Calculated properties

Crystal	System	Theory	Remark	Result
bond-breaking step O3* → O2* + oxygen adatom on ruthenium (0001) with a preadsorbed CH2CHCHCH2 density of 2.0 nm⁻²	cell cross-section 1.02 nm^2	r2SCAN+rVV10//rev-vdW-DF2	the same calculation in rev-vdW-DF2 missed its lab check on clean surfaces' barriers; no saddle, as the path falls straight to the products; a reactant or product has no intact minimum; further bonds break past the saddle	apparent activation energy along the proposed path, relative to the reactant in the gas phase -4.09 eV
β-Si3N4(0001) with 6.0 NH2 and 6.0 NH per nm²	etch step (*N)2(*NH)Si(NH2) + HF(g) + H2O(g) → (*N)2SiF(NH2)···*NH2 + H2O(g) (HF adding across the Si-N back bond (to *NH), with H2O as the proton's relay), 1.50 nm² cell	HSE06-D3(BJ)//r2SCAN+rVV10	r2SCAN+rVV10 missed its lab check on barriers; a better way to the gas may need less; a lower path may exist	overall barrier height with desorption, max(Ej − Ei) for state j after state i 1.99 eV
the aqueous cleavage of the Si-N bond of Si(NH2)3-NH2 (a cluster model of silicon nitride) by F⁻	4 further explicit waters, etchant at 1 mol/L, associative path	DLPNO-CCSD(T)/CBS//B3LYP-D4 plus ωB97M-V/SMD solvation	this method missed its lab check; ωB97M-V's Si-N barriers are far below those from measured etch rates	Gibbs energy of activation at 25 °C taken as the largest increase from the reactants or any preceding minimum 58.1 kJ/mol; log10 of the per-bond transition state theory rate in s⁻¹ at 25 °C in 1 M etchant 2.6
cubic BN	diffusion of the F_N-V_N complex, path: the lowest for long-range travel, charge +3	r2SCAN meta-GGA	the pair may not be bound; a rival form or path lies close; not checked against measurements	ΔVm (> 0 if the migration barrier rises under compression) 3.4 Å3; strain derivative of the migration barrier for biaxial strain in the (001) plane (tensile positive), minimum over orientations -357 meV/%; strain derivative of the migration barrier for biaxial strain in the (001) plane (tensile positive), maximum over orientations 46 meV/%; minimum strain derivative of the migration barrier over orientations, uniaxial stress along [110] (tensile strain positive) -353 meV/%; highest change in migration barrier per unit tensile strain over all orientations, uniaxial stress along [110] 55 meV/%